DFT results

HSE run on monoclinic ZrO2, Cl-Ga pair (Cl_O–Ga_Zr), charge +1, spin 1/2, on the O site with 3 Zr at a mean 2.09 Å, about C1 symmetry, nucleus: Cl with 1 Ga at 2.34 Å and 2 Zr at 2.50 to 2.62 Å, part of the defect, 2.87 Å from the atom with the most spin (remark: this charge is never the stable one; the isotropic part lacks core polarization; in a test radical the isotropic part was over 25% off the all-electron value) finished: smallest-magnitude principal value of the ³⁵Cl hyperfine tensor = -0.36 MHz, ³⁵Cl principal hyperfine coupling constant of intermediate magnitude = -0.53 MHz, ³⁵Cl A-tensor eigenvalue with the largest absolute value = 10.4 MHz
r²SCAN run on HfSiO4 (space group I41/amd, tetragonal), Y-H pair (Y_Hf–H_i), charge 0, atom: O with 1 H at 0.99 Å, 1 Si at 1.69 Å, 1 Y at 2.35 Å and 1 Hf at 2.42 Å, 1.0 Å from the defect finished: O Bader charge q (ground state) = -1.49 e, Bader charge difference Δq of O (defective minus pristine crystal) = -0.01 e
HSE run on diamond cubic Si (space group Fd-3m), Ga on Si's site next to Zn on Si's site, net spin 1 μB at charge 0 and 0 μB at charge -1 (remark: such energies were too low in their lab check) finished: vertical optical emission energy, conduction band to defect, charge 0 before capture = 0.83 eV, vertical absorption energy for exciting an electron from the defect at charge -1 to the conduction band = 0.97 eV, E_em^vert (h⁺ capture, initial q = -1) = 0.17 eV, vertical optical ionization energy, hole to the valence band, initial charge state 0 = 0.31 eV
r²SCAN run on a-InGaZnO (In:Ga:Zn = 3:1:1), Ga atom (bonded to 5 O; 3.67 Å from the defect) at an O vacancy with one H 3.6 Å away (charge -1; as H on metal; the missing O was bonded to 3 In; the metals nearest to the vacant site are Ga at 1.7 Å, In at 1.7 Å, In at 2.3 Å, In at 3.1 Å and In at 3.1 Å) (remark: not checked against measurements; a learned potential made the glass; it may ionize in a larger cell; metals trap two of the electrons, and in HSE06 such forms are almost never as stable as charge +1; without the cell's charged background, about 0.2 eV higher per unit of positive charge; with the core hole its sign may differ) finished: initial-state Ga 1s core-level binding energy shift relative to the Ga average in the defect-free film = 0.11 eV, defect-induced initial-state shift in the Ga 1s binding energy of the same atom = 0.02 eV
PBEsol on HSE06 geometries run on monoclinic HfO2 (space group P21/c, monoclinic), F-S pair (F_O–S_O), charge 0, spin 1/2, on the O site with 3 Hf at a mean 2.08 Å and the O site with 3 Hf at a mean 2.08 Å, about C1 symmetry, nucleus: F with 3 Hf at 2.14 to 2.30 Å, part of the defect, 2.3 Å from the atom with the most spin (remark: this charge is never the stable one; in a test radical the isotropic part was over 25% off the all-electron value) finished: isotropic part of the fluorine-19 hyperfine coupling = 59.2 MHz, axial component b of the fluorine-19 hyperfine interaction (A∥ = a_iso + 2b) = 11.2 MHz
HSE run on rhombohedral LaAlO3, vanadium incorporated on the Al sublattice, net spin moment: 1 μB for charge +1, 2 μB for charge 0 finished: generalized coordinate change ΔQ, charge states +1/0 = 1.99 amu^½ Å, maximum displacement of any atom between the q = +1 and q = 0 geometries = 0.12 Å
rev-vdW-DF2 run on (0001) face of beta-Si3N4 carrying 6.0 NH2 sites and 6.0 NH sites per nm², band of the umbrella of CH3 bonded to C (mixed with the wag of CH2 bonded to C and N; 2 modes per cell) at the reacting site before the step N-Hf(NH2)(NEtMe)2* + NH3 → N-Hf(NH2)2(NEtMe)* + HNEtMe (earlier: Hf(NEtMe)4 binds at N-H and loses NEtMe as HNEtMe, then NH3 replaces the grafted group's NEtMe with NH2, releasing HNEtMe), cell area 1.5 nm² (remark: not checked against measurements) finished: infrared intensity per cell for polarization perpendicular to the surface = 0.3 km/mol
HSE run on interstitial H in amorphous In-Hf-Zn oxide (In:Hf:Zn = 3:1:2), mean over 5 sites with 2 In around the site, Fermi level at the conduction band minimum, against ½H2 (remark: a learned potential made the glass; not checked against measurements) finished: formation energy in charge state -1 (hydride configurations only for charge -1) = 0.56 eV
r2SCAN ΔSCF on r2SCAN+rVV10 geometries run on bare GaN(10-10), N atom (bonded to 2 C, and to Ga of the surface) of intact adsorbed pyridine, coverage 1.01 per nm² (remark: not checked against measurements) finished: initial-state part of the N 1s shift (relative to N bonded to 2 C in gaseous pyridine) = 2.72 eV
r2SCAN with a full core hole run on low-density non-crystalline InGaZnO4 (mass density 5.24 g/cm³), mean spectrum of 8 random O atoms, defect-free, melt-quenched sample 6, broadened by 1 eV, energy scale aligned to the experimental peak of ZnO (remark: such values missed their lab check; a learned potential made the glass) finished: photon energy at which the O K-edge absorption cross section first reaches 0.25 Mb = 532.16 eV, O K-edge XAS centroid (528–548 eV) = 538.50 eV, photon energy of the 1st of 2 absorption maxima at the oxygen K edge = 534.4 eV, O K-edge absorption peak energy (2nd of 2 peaks) = 536.5 eV
GGA-PBEsol run on AlN with dual cation substitution by Li (4.17%) and Hf (8.33%) in the layered-hexagonal (h-BN-type) phase, layers held planar, fully relaxed, single Al42Hf4Li2N48 SQS (remark: not checked against measurements) finished: cell length a = 3.350 Å, unit-cell edge c = 4.189 Å
PBEsol on r2SCAN+rVV10 geometries run on perovskite SrTiO3:Ba,Zr (2 Ba_Sr + 2 Zr_Ti per 8 f.u.), single SQS, fully relaxed, space group Cc, pseudocubic a ≤ b ≤ c (remark: not checked against measurements) finished: a-axis Born effective charge averaged over the O atoms = -3.02 e, mean O BEC along b = -3.02 e, Born effective charge along c averaged over all O ions = -2.85 e
r2SCAN-D4/SMD//B3LYP-D4 run on Si(NHSiH3)F2-NHSiH3 + NH4⁺/HF2⁻ reaction in water (Si–N cleavage, silicon nitride cluster model), microsolvated by 3 additional H2O, c(preassociated etchant) = 1 mol/L, associative path (remark: this method missed its lab check) finished: Gibbs energy change ΔG for forming the prereaction complex from the separated reactants at 25 °C = 20.9 kJ mol⁻¹, ΔG of TS1 for Si-F bond formation at 25 °C with respect to the separate reactants = 31.7 kJ mol⁻¹, ΔG(INT1, adduct) at 25 °C relative to separated reactants = -2.8 kJ mol⁻¹, ΔG(separated reactants → TS2) at 25 °C with 2 H transfers in TS2 = 7.2 kJ mol⁻¹, relative Gibbs energy of the adduct INT2 (25 °C, separated reactants as zero) = -8.5 kJ mol⁻¹, ΔG(isolated reactants → TS3) at 25 °C with the Si-F bond forming in TS3 = 9.3 kJ mol⁻¹
TASK run on an O vacancy near the interface of Al2O3 on In-terminated InAs(001), 0.4 Å into the amorphous Al2O3 from interface 1, the upper cation-terminated (001) face of InAs against Al2O3 (remark: one site in one model; shallow levels aren't counted; includes a wider rearrangement of the stack; a lower structure may be missing) finished: stable defect charge at E_F − E_V = 0, with E_V that of InAs = 2 e, stable charge state at the CBM of InAs = 0.00 e
harmonic transition-state theory on rev-vdW-DF2 run on surface reaction Si3H8* → SiH3SiHSiH3* + H* on silicon-terminated tetragonal WSi2(112) precovered with 4.8 CH3/nm², surface cell area 1.24 nm² (remark: this method missed its lab check on clean surfaces' barriers; the barrier may be too high, as the path starts above the reactants' lowest state; the surface itself rearranges; the layer rearranges into a higher form than its reference, and a lower one may exist) finished: log10 of the forward rate constant in s⁻¹ at 200 °C = -0.6, log10 of the forward rate constant in s⁻¹ at 300 °C = 1.7, log10 of the forward rate constant in s⁻¹ at 400 °C = 3.3, log10(reaction probability per collision from the gas) at 300 °C, site blocking by the layer ignored = -12.4
r2SCAN molecular dynamics run on bare Ge(100) p(2x2) slab with tilted dimers, one impact of a neutral 50 eV Ar atom, θ_i = 0° from the normal, aim point 0.1 Å off the topmost Ge, impact parameter b = 0.10 Å (top Ge) and 1.87 Å (Ge, 1.6 Å deep), T_slab = 0 K, depth = 0 at the topmost host atom, positive downward (remark: one trajectory, not a mean) finished: projectile's kinetic energy 33.7 fs into the simulation = 4.19 eV, projectile's kinetic energy 47.5 fs into the simulation = 4.34 eV, projectile's kinetic energy 62 fs into the simulation = 4.35 eV
HSE06 ΔSCF on r2SCAN+rVV10 geometries run on NH2-terminated α-cristobalite SiO2(101) (4.9 NH2/nm²), C atom (in CHO; bonded to H and O, and to N of the surface) of reacted CO (turned into CH2NO (with NH2 from the slab, on Si)), at a coverage of 0.61/nm² (remark: its lab check passed, but had no case like this; one of several forms of this termination; the surface is metastable, as it has a lower form; other products may be lower; less sure, as electrons probably drifted into a level that the hole pulls down) finished: C 1s binding energy (referenced to the vacuum level of the adsorbate-free surface, calibrated to one measured line) = 292.53 eV
HSE06 on r2SCAN geometries run on amorphous Ga-Zn mixed oxide with a molar Ga-to-Zn ratio of 5:1, O atom (bonded to 3 Ga; 3.25 Å from the defect) at interstitial H (charge -1; as a hydroxyl; nearest metals Ga at 2.5 Å, Ga at 2.8 Å, Ga at 2.8 Å, Ga at 2.8 Å and Zn at 3.2 Å) (remark: such values missed their lab check; a learned potential made the glass; metals trap two of the electrons) finished: nuclear quadrupole coupling constant C_Q of ¹⁷O = 6.17 MHz
DD-PBE0 on HSE06 geometries run on ZnO, Ag-Li pair (Ag_Zn–Li_i), charge +1, spin 1/2, about Cs symmetry, nucleus: O with 4 Zn at 1.94 to 1.98 Å, 4.55 Å from the atom with the most spin finished: ¹⁷O isotropic hyperfine coupling constant = -1.81 MHz, A_dip(¹⁷O) (A∥ = A_iso + 2A_dip) = -1.93 MHz, oxygen-17 quadrupole coupling constant (QCC) = 0.21 MHz, Voronoi atomic spin population ρ = 0.010 electrons
r2SCAN on HSE06 geometries run on AlN, Ca-Li pair (Ca_Al–Li_Al), charge -2, spin 1/2, about Cs symmetry, nucleus: Li with 4 N at 1.98 to 2.07 Å, part of the defect, 2.07 Å from the atom with the most spin finished: ⁷Li isotropic hyperfine coupling constant = -4.33 MHz, lithium-7 axial hyperfine parameter (A∥ − a_iso)/2 = 2.36 MHz, ⁷Li quadrupole coupling constant (QCC) = -0.19 MHz, Voronoi atomic spin population ρ = 0.002 electrons
r2SCAN+rVV10 + harmonic transition-state theory on rescaled r2SCAN geometries and vibrations run on WN (space group Pm-3m, cubic), O diffusing interstitially, resting configuration: O substitutes for N and expels it, in 1 bar H2O + 1 bar H2, ideal dilute solution without compound formation (remark: not checked against measurements; the lowest interstitial has a host atom off its site, which may take a high barrier to reach; in the undisturbed crystal it would dissolve less, bind to vacancies much more strongly and perhaps move faster; one hop wasn't confirmed by a DFT saddle, so a barrier may be higher; a lower path may have been missed; reaching this path from the most stable site may cost more) finished: log10 P (permeability in atoms/m/s, T = 100 °C) = -59.2, log10 P (permeability in atoms/m/s, T = 400 °C) = -23.8
RPBE//r2SCAN+rVV10 run on clean aluminum (111) surface, reaction CCTBA → CO* + C11H10Co2O5* (dissociative adsorption), 1.10 nm² surface cell (remark: r2SCAN+rVV10 missed its lab check on barriers; a more strongly bound state lies off this path) finished: ΔE‡ (from the adsorbed state) = 1.62 eV, overall kinetic barrier (largest cumulative energy climb between any state and a later one) = 1.87 eV
DD-RSH-CAM run on InAlP2 (space group P-4m2), Ta on Al's site finished: shortest Ta–P separation, defect charge +2 = 2.40 Å, Δr(Ta) from the lattice site, q = +2 = 0.01 Å, shortest Ta–P separation, defect charge -1 = 2.45 Å, Δr(Ta) from the lattice site, q = -1 = 0.13 Å
r2SCAN on HSE06 geometries run on alpha-Al2O3 (space group R-3c), N on O's site next to Zr on Al's site, charge +1, spin 1/2, about C1 symmetry, nucleus: O with 4 Al at 1.86 to 1.98 Å, 2.66 Å from the atom with the most spin finished: oxygen-17 quadrupole coupling constant (QCC) = 2.29 MHz, Voronoi atomic spin population ρ = 0.024 electrons